{"compound": "HfF4(100)", "system": "reaction Hf(acnac)* + 3 F* → Hf vacancy + HfF3(acnac)(g) (acnac = 4-iminopent-2-en-2-olate) at a top Hf atom (originally bonded to 6 F), 1.52 nm² cell", "method": "ωB97M-V//r²SCAN+rVV10", "remark": "not checked against measurements", "desorption energy of the etch product [eV]": 4.63}
{"compound": "GaF3(01-12) slab at its fivefold-coordinated site", "system": "reaction Ga(acac)3* → Ga vacancy + Ga(acac)3(g) at a top Ga atom (originally bonded to 5 F), 2.01 nm² cell", "method": "rev-vdW-DF2//r²SCAN+rVV10", "remark": "not checked against measurements; a state may be metastable", "desorption energy of the etch product [eV]": 2.54}
{"compound": "chlorinated monoclinic HfO2(-111) surface at a Cl coverage of 9.2 nm⁻²", "system": "reaction Hf(NMe3)2* + 4 Cl* → Hf vacancy + HfCl4(NMe3)2(g) at a top Hf atom (originally bonded to 4 O and 3 Cl), 1.31 nm² cell", "method": "r²SCAN+rVV10", "remark": "not checked against measurements; a state may be metastable; includes the strain of a crowded layer; may include a rearrangement of the surface", "desorption energy of the etch product [eV]": 1.61}
{"compound": "fluorinated monoclinic ZrO2(-111), with 18.0 F per nm²", "system": "reaction ZrCl2* + 2 F* → Zr vacancy + ZrF2Cl2(g) at a top Zr atom (originally bonded to already come out onto the surface, 6.4 Å from its site, and has 6 F), in a rebuilt form of the surface, 1.33 nm² cell", "method": "HSE06-D3(BJ)//r²SCAN+rVV10", "remark": "not checked against measurements; the surface has many rebuilt forms, and lower ones may exist; the surface is metastable, as it has a lower form", "desorption energy of the etch product [eV]": 2.44}
{"compound": "MgCl2 (10-14) surface", "system": "reaction MgBr2* → Mg vacancy + MgBr2(g) at a top Mg atom (originally bonded to 5 Cl), 1.56 nm² cell", "method": "ωB97M-V//r²SCAN+rVV10", "remark": "not checked against measurements", "desorption energy of the etch product [eV]": 3.26}
{"compound": "LaF3 (0001) surface", "system": "reaction La(Me2amd)* + 2 F* → La vacancy + LaF2(Me2amd)(g) (Me2amd = N,N'-dimethylacetamidinate) at a top La atom (originally bonded to 9 F), 1.33 nm² cell", "method": "RPBE//r²SCAN+rVV10", "remark": "not checked against measurements", "desorption energy of the etch product [eV]": 1.84}
{"compound": "NiCl2 (10-14) surface", "system": "reaction Ni(OiPr)* + Cl* → Ni vacancy + NiCl(OiPr)(g) at a top Ni atom (originally bonded to 5 Cl), 1.44 nm² cell", "method": "HSE06-D3(BJ)//r²SCAN+rVV10", "remark": "not checked against measurements", "desorption energy of the etch product [eV]": 3.32}
{"compound": "fluorinated wz-ZnO(10-10), 11.9 F nm⁻²", "system": "reaction Zn(OiPr)2* → Zn vacancy + Zn(OiPr)2(g) at a top Zn atom (originally bonded to 4 F and 1 O), 1.34 nm² cell", "method": "r²SCAN+rVV10", "remark": "not checked against measurements; the surface is metastable, as it has a lower form", "desorption energy of the etch product [eV]": 3.66}
{"compound": "fluorinated anatase TiO2(101), with 10.3 F per nm²", "system": "reaction Ti(acac)2* + 2 F* → Ti vacancy + TiF2(acac)2(g) at a top Ti atom (originally bonded to 4 O and 2 F), 1.16 nm² cell", "method": "HSE06-D3(BJ)//r²SCAN+rVV10", "remark": "not checked against measurements; crowded by its periodic images", "desorption energy of the etch product [eV]": 3.50}
{"compound": "AlF3 in the amorphous phase", "system": "reaction AlH2* + F* → Al vacancy + AlH2F(g) at a top Al atom (originally bonded to 5 F), 1.39 nm² cell", "method": "rev-vdW-DF2//r²SCAN+rVV10", "remark": "not checked against measurements; a state may be metastable; one site of one small amorphous model", "desorption energy of the etch product [eV]": 3.23}
{"compound": "exposed (100) plane of delta-phase ZnCl2", "system": "reaction Zn(NMe2)* + Cl* → Zn vacancy + ZnCl(NMe2)(g) at a top Zn atom (originally bonded to 4 Cl), 1.82 nm² cell", "method": "rev-vdW-DF2//r²SCAN+rVV10", "remark": "not checked against measurements", "desorption energy of the etch product [eV]": 2.82}
{"compound": "Ru(0001) slab with an adatom", "system": "reaction Ru(acac)* → Ru(acac)(g) at the added Ru atom (originally bonded to 3 Ru), 1.57 nm² cell", "method": "rev-vdW-DF2//r²SCAN+rVV10", "remark": "not checked against measurements; another spin state is close in energy; its electronic state is in doubt", "desorption energy of the etch product [eV]": 5.11}
{"compound": "(100) surface of β-ZrF4", "system": "reaction Zr(OCH3)3* + F* → Zr vacancy + ZrF(OCH3)3(g) at a top Zr atom (originally bonded to 6 F), 1.54 nm² cell", "method": "ωB97M-V//r²SCAN+rVV10", "remark": "not checked against measurements; a state may be metastable", "desorption energy of the etch product [eV]": 4.12}
{"compound": "YF3(010)", "system": "reaction Y(acac)3* → Y vacancy + Y(acac)3(g) at a top Y atom (originally bonded to 8 F), 1.66 nm² cell", "method": "ωB97M-V//r²SCAN+rVV10", "remark": "not checked against measurements; a state may be metastable", "desorption energy of the etch product [eV]": 5.00}
{"compound": "ScF3(100) slab at its fivefold-coordinated site", "system": "reaction Sc(CO)* + 3 F* → Sc vacancy + ScF3(CO)(g) at a top Sc atom (originally bonded to 5 F), 1.62 nm² cell", "method": "rev-vdW-DF2//r²SCAN+rVV10", "remark": "not checked against measurements; the vacancy's form may be peculiar to r2SCAN+rVV10", "desorption energy of the etch product [eV]": 5.06}
{"compound": "fluorinated rutile SnO2(110) surface with F coverage of 9.3 nm⁻²", "system": "reaction Sn(hfac)4* → Sn vacancy + Sn(hfac)4(g) at a top Sn atom (originally bonded to 5 O and 1 F), 1.29 nm² cell", "method": "RPBE//r²SCAN+rVV10", "remark": "not checked against measurements; a state may be metastable; crowded by its periodic images; sensitive to the slab's thickness; the last uptake includes an O atom's return to its site", "desorption energy of the etch product [eV]": -2.52}
{"compound": "F-terminated bixbyite In2O3(111) (3.4 F nm⁻²)", "system": "reaction In(acac)2* + F* → In vacancy + InF(acac)2(g) at a top In atom (originally bonded to 3 O and 3 F), 1.78 nm² cell", "method": "ωB97M-V//r²SCAN+rVV10", "remark": "not checked against measurements; a state may be metastable", "desorption energy of the etch product [eV]": 5.60}
{"compound": "fluorinated (0001)-oriented alpha-phase Al2O3, fluorine areal density 10.2×10¹⁴ cm⁻²", "system": "reaction Al(hfac)2* + F* → Al vacancy + AlF(hfac)2(g) at a top Al atom (originally bonded to 3 F and 3 O), in a rebuilt form of the surface, 1.37 nm² cell", "method": "ωB97M-V//r²SCAN+rVV10", "remark": "not checked against measurements; a state may be metastable; the starting site has a lower form; the surface has many rebuilt forms, and lower ones may exist", "desorption energy of the etch product [eV]": 4.82}
{"compound": "SrF2 (111) surface", "system": "reaction SrH2* → Sr vacancy + SrH2(g) at a top Sr atom (originally bonded to 7 F), 1.29 nm² cell", "method": "ωB97M-V//r²SCAN+rVV10", "remark": "not checked against measurements", "desorption energy of the etch product [eV]": 6.46}
{"compound": "(-111) surface of β-ZrF4", "system": "reaction ZrBr3* + F* → Zr vacancy + ZrFBr3(g) at a top Zr atom (originally bonded to 6 F), 1.80 nm² cell", "method": "HSE06-D3(BJ)//r²SCAN+rVV10", "remark": "not checked against measurements; a state may be metastable", "desorption energy of the etch product [eV]": 1.90}
{"compound": "fluorine-terminated m-ZrO2(-111) with a F surface density of 18.0 nm⁻²", "system": "reaction Zr(PMe3)* + 4 F* → Zr vacancy + ZrF4(PMe3)(g) at a top Zr atom (originally bonded to already come out onto the surface, 6.4 Å from its site, and has 6 F), in a rebuilt form of the surface, 1.33 nm² cell", "method": "ωB97M-V//r²SCAN+rVV10", "remark": "not checked against measurements; a state may be metastable; the surface has many rebuilt forms, and lower ones may exist; the surface is metastable, as it has a lower form", "desorption energy of the etch product [eV]": 2.97}
{"compound": "clean NiO(100) surface", "system": "reaction NiCl2(NMe3)2* + 2 H* (on O) → Ni vacancy holding 2 H + NiCl2(NMe3)2(g) at a top Ni atom (originally bonded to 5 O), 1.38 nm² cell", "method": "HSE06-D3(BJ)//r²SCAN+rVV10", "remark": "not checked against measurements", "desorption energy of the etch product [eV]": 2.07}
{"compound": "NiF2 (110) surface", "system": "reaction Ni(CH3)* + F* → Ni vacancy + NiF(CH3)(g) at a top Ni atom (originally bonded to 5 F), 1.20 nm² cell", "method": "HSE06-D3(BJ)//r²SCAN+rVV10", "remark": "not checked against measurements", "desorption energy of the etch product [eV]": 4.06}
{"compound": "Cu(111) with an adatom", "system": "reaction CuCl2(py)* → CuCl2(py)(g) (py = pyridine) at the added Cu atom (originally bonded to 3 Cu), 1.37 nm² cell", "method": "r²SCAN+rVV10", "remark": "not checked against measurements; a state may be metastable", "desorption energy of the etch product [eV]": 3.32}
{"compound": "CoCl2 (10-14) surface", "system": "reaction Co(CO)2* + 2 Cl* → Co vacancy + CoCl2(CO)2(g) at a top Co atom (originally bonded to 5 Cl), 1.49 nm² cell", "method": "rev-vdW-DF2//r²SCAN+rVV10", "remark": "not checked against measurements; another spin state is close in energy", "desorption energy of the etch product [eV]": 1.37}
{"compound": "ZnF2(110)", "system": "reaction Zn(hfac)* + F* → Zn vacancy + ZnF(hfac)(g) at a top Zn atom (originally bonded to 5 F), 1.65 nm² cell", "method": "RPBE//r²SCAN+rVV10", "remark": "not checked against measurements", "desorption energy of the etch product [eV]": 0.73}
{"compound": "LiF (100) surface", "system": "reaction Li(HCOO)* → Li vacancy + Li(HCOO)(g) at a top Li atom (originally bonded to 5 F), 1.18 nm² cell", "method": "RPBE//r²SCAN+rVV10", "remark": "not checked against measurements", "desorption energy of the etch product [eV]": 2.05}
{"compound": "hexagonal La2O3(0001) with no adsorbed species", "system": "reaction La(OCH3)3* + 3 H* (on O) → La vacancy holding 3 H + La(OCH3)3(g) at a top La atom (originally bonded to 6 O), 1.20 nm² cell", "method": "HSE06-D3(BJ)//r²SCAN+rVV10", "remark": "not checked against measurements", "desorption energy of the etch product [eV]": 5.03}
{"compound": "clean MgO(100) surface", "system": "reaction Mg(hfac)2* + 2 H* (on O) → Mg vacancy holding 2 H + Mg(hfac)2(g) at a top Mg atom (originally bonded to 5 O), 1.41 nm² cell", "method": "ωB97M-V//r²SCAN+rVV10", "remark": "not checked against measurements; a state may be metastable; crowded by its periodic images", "desorption energy of the etch product [eV]": 3.13}
{"compound": "bare Cu2O(111)", "system": "reaction Cu(CH3COO)* + H* (on O) → Cu vacancy holding 1 H + Cu(CH3COO)(g) at a top Cu atom (originally bonded to 1 O), 1.24 nm² cell", "method": "rev-vdW-DF2//r²SCAN+rVV10", "remark": "not checked against measurements; a state may be metastable; another spin state is close in energy; its electronic state is in doubt", "desorption energy of the etch product [eV]": 3.28}
{"compound": "InF3 (01-12) surface", "system": "reaction In(NMe2)3* → In vacancy + In(NMe2)3(g) at a top In atom (originally bonded to 6 F), 1.17 nm² cell", "method": "r²SCAN+rVV10", "remark": "not checked against measurements; a state may be metastable", "desorption energy of the etch product [eV]": 4.79}
{"compound": "MgF2 (110) surface", "system": "reaction Mg(TMEDA)* + 2 F* → Mg vacancy + MgF2(TMEDA)(g) (TMEDA = tetramethylethylenediamine) at a top Mg atom (originally bonded to 5 F), 1.58 nm² cell", "method": "r²SCAN+rVV10", "remark": "not checked against measurements", "desorption energy of the etch product [eV]": 6.15}